{"formula": "bare α-Al2O3(0001)", "case": "C atom (in C11H10Co2O5; bonded to H, C and 2 Co) of the adsorbed product of the step CCTBA → CO* + C11H10Co2O5* (CCTBA dissociates at its Co-C bond), coverage 0.73 per nm²", "xc": "r2SCAN+rVV10", "remark": "the product may have lower forms", "r(C-H) [Å]": 1.08, "internuclear distance of the carbon-carbon bond [Å]": 1.33, "shortest C–Co bond [Å]": 1.91, "maximum C–Co bond length [Å]": 2.02, "z − z(top heavy atom of the adsorbate-free surface) [Å]": 2.3}
{"formula": "amorphous-phase TiSi2O6", "case": "reaction Si-O + H2O → Si-OH + H-O of one molecule with one Si-O bond, one reaction site chosen for a low transition state: 1.61 Å bond, attacked Si 4-fold coordinated by O, leaving O linked to 1 Si and 2 Ti, making angles of 111° and 138° with the bond", "xc": "r2SCAN+rVV10", "remark": "barely checked against measurements; a learned potential made the glass; other bonds change too; probably about 0.2 eV too low, to judge by coupled cluster on molecules; the search is unsure in glasses with a metal; the attacked bond doesn't fully break; counted from a lower form of the glass", "relative TS energy ΔETS (w.r.t. the gas-phase reactant and guest-free glass) [eV]": -0.18}
{"formula": "adsorbed SF6 on clean GaAs(110)", "case": "coverage 0.74 × 10¹⁴ cm⁻², molecular state", "xc": "ωB97M-V//r2SCAN+rVV10", "remark": "the same calculation in r2SCAN+rVV10 missed its lab check; at best metastable, as a reacted form is lower in r2SCAN+rVV10", "binding energy to the surface (negative if bound) [eV]": -0.30}
{"formula": "hydroxylated α-cristobalite SiO2(101) with 4.9 single silanols per nm²", "case": "reaction O-WCl4* + Si2H6 → O-WHCl3* + SiH2(SiH3)Cl (ligand swap with a co-reactant; following O-H* + WCl5 → O-WCl4* + HCl; the grafted W is bonded to one O and one OH of the surface), 1.63 nm² slab cell", "xc": "HSE06-D3(BJ)//r2SCAN+rVV10", "remark": "not checked against measurements; the reference surface relaxed to a lower form", "adsorption energy prior to reaction, negative for binding [eV]": -0.46, "energy of the separated products relative to the separated reactants [eV]": 0.22, "reaction energy at the most stable site found, from separated reactants to separated products [eV]": 0.28, "ΔE_rxn from the separated reactants to the adsorbed products, prior to desorption [eV]": -0.41, "E_des (product) [eV]": 0.63}
{"formula": "amorphous In-Ga oxide (In:Ga = 1:5)", "case": "Ga atom (with a share of the trapped electrons; neighbours O at 1.85, 1.86 and 1.90 Å; nearest metal In at 2.60 Å; 3.16 Å from the defect) at interstitial H (charge -1; as a hydroxyl; nearest metals Ga at 2.6 Å, In at 2.7 Å, Ga at 2.8 Å, Ga at 2.9 Å and Ga at 3.2 Å)", "xc": "r2SCAN ΔSCF", "remark": "not checked against measurements; a learned potential made the glass; metals trap two of the electrons, and in HSE06 such forms are almost never as stable as charge +1; includes a lasting rearrangement of the glass; without the cell's charged background, about 0.2 eV higher per unit of positive charge", "core-electron binding energy shift ΔCEBE of Ga 2p from the Ga mean in the defect-free film [eV]": -0.85}
{"formula": "amorphous oxide with a metal composition of In:Ga:Zn = 2:1:3", "case": "O atom (neighbours Ga at 1.89 Å (which has 4 O), Zn at 1.96 Å (4 O), Zn at 2.07 Å (4 O), In at 2.38 Å (3 O); 3.18 Å from the defect) at an O vacancy (charge 0; the missing O was bonded to 2 In and 2 Zn; nearest metals In at 1.6 Å, Zn at 1.8 Å, In at 2.3 Å, Zn at 2.5 Å and Zn at 3.4 Å)", "xc": "LAK ΔSCF on r2SCAN geometries", "remark": "not checked against measurements; a learned potential made the glass", "core-electron binding energy shift ΔCEBE of O 1s from the O mean in the defect-free film [eV]": -0.01}
{"formula": "amorphous oxide with a metal composition of In:Ga:Zn = 2:3:1", "case": "O atom (bonded to 2 Ga and 1 Zn; 2.91 Å from the defect) at an O vacancy with one H 2.5 Å away (charge -1; as H on metal; the missing O was bonded to 2 Ga and 1 Zn; the metals nearest to the vacant site are Ga at 1.4 Å, Zn at 1.6 Å, Ga at 2.9 Å, Ga at 3.4 Å and Zn at 3.4 Å)", "xc": "LAK on r2SCAN geometries", "remark": "such values missed their lab check; a learned potential made the glass; metals trap two of the electrons, and in HSE06 such forms are almost never as stable as charge +1", "electric quadrupole coupling constant C_Q of the O-17 nucleus [MHz]": 5.19}
{"formula": "the reaction MoH2Cp2* → MoH2(cyclo[CCHCHCHCH])(Cp)* + H* on Mo(321) precovered with 6.6 CO per nm²", "case": "1.67 nm² cell", "xc": "harmonic transition-state theory on RPBE//rev-vdW-DF2", "remark": "the barrier may be too low, as DFT didn't follow the whole path; DFT didn't follow the whole path; may be too fast, as any rise to the separated fragments isn't counted", "log10 of the reactive sticking coefficient at 300 °C, neglecting site blocking by the layer": -5.7}
{"formula": "transition state of the gas-phase ligand exchange Ti(CH3)2Cp2 + SiH3N(CH3)2 → Ti(N(CH3)2)(CH3)Cp2 + SiH3CH3", "case": "on the singlet potential energy surface", "xc": "ωB97X-D3(BJ)", "magnitude of ν_imag [cm^-1]": 213, "Hirshfeld group charge Q of the atoms originating from the first reactant [e]": 0.08}
{"formula": "amorphous-phase InGaZnO4", "case": "reaction Zn-O + NH3 → Zn-NH2 + H-O of one molecule with one Zn-O bond, one 1.97-Å bond chosen as typical, the Zn under attack bonded to 5 O, the departing O to 1 Ga, 1 Zn and 1 In at 99° and 126° to that bond", "xc": "rev-vdW-DF2 on r2SCAN+rVV10 geometries", "remark": "the same calculation in r2SCAN+rVV10 missed its lab check on reaction energies; a learned potential made the glass; other bonds change too; the search is unsure in glasses with a metal; the attacked bond doesn't fully break", "overall reaction energy from the free gas molecule and guest-free glass to the product (negative if downhill) [eV]": 1.75}
{"formula": "HfZrO4", "sg": "#7", "case": "lanthanum–hydrogen defect pair (La_{Zr}–H_{i}), polar orthorhombic phase, Hf and Zr in alternate (001) planes, charge -1, spin 1/2, about C1 symmetry, nucleus: La with 8 O at 2.21 to 2.93 Å and 1 H at 2.94 Å, part of the defect, 4.03 Å from the atom with the most spin", "xc": "PBEsol on HSE06 geometries", "remark": "this charge is never the stable one", "integrated spin magnetization in the atom's Voronoi volume [electrons]": 0.003}
{"formula": "amorphous GeS2", "case": "reaction Ge-S + H2 → Ge-H + H-S of one molecule with one Ge-S bond, at one 2.14 Å bond picked for a low product, with the attacked Ge bonded to 3 S, and the leaving S to 2 Ge at an angle of 104° to the bond", "xc": "r2SCAN+rVV10", "remark": "a learned potential made the glass", "zero-point shift in the energy of the molecular precursor state at the bond (free gas and empty glass as reference) [eV]": 0.02}